Simulation summary

## amorphous InGaZnO4 (a-InGaZnO4), O atom (bonded to 2 In and 1 Ga; 3.65 Å from the defect) at interstitial H (charge +1; as a hydroxyl; nearest metals Ga at 2.5 Å, In at 2.6 Å, In at 2.8 Å, Zn at 2.8 Å and Ga at 2.8 Å)
r²SCAN results
remark: such values missed their lab check; a learned potential made the glass
oxygen-17 quadrupolar coupling C_Q: 5.05 MHz
electric-field-gradient (EFG) asymmetry η: 0.30